Calculated properties

## bare amorphous HfO2 surface, (1-ethyl-1,4-cyclohexadiene)(ethylbenzene)ruthenium adsorbed, A = 1.19 nm² per cell
r2SCAN+rVV10 results
remark: one patch of a glass that a learned potential made
shortest C–Hf distance between the molecule and the surface (C in the molecule, Hf in the surface): 2.60 Å
sum of the Bader net atomic charges over the adsorbed molecule: 0.12 e